Simulation summary

Task: estimate the PBEsol on HSE06 geometries result for a complex of a Li dopant on an Al site and a S dopant on a N site (Li_Al–S_N) in AlN (charge +2, spin 3/2, about C3v symmetry, nucleus: Al with 4 N at 1.87 to 1.89 Å, 1.89 Å from the atom with the most spin, mean of 6 alike) (remark: the ground state is unsure; the sign means little, as η is near 1).
Answer: ²⁷Al CQ -3.18 MHz

Q: What does DD-PBE0 on HSE06 geometries give for an Ir dopant on an Al site (Ir_Al) in sapphire (Al₂O₃) (charge +2, spin 1, about C1 symmetry, nucleus: Al with 6 O at 1.81 to 2.04 Å, 2.89 Å from the atom with the most spin)?
A: The ²⁷Al CQ is -3.61 MHz and the integrated spin magnetization in the atom's Voronoi volume is 0.004 electrons.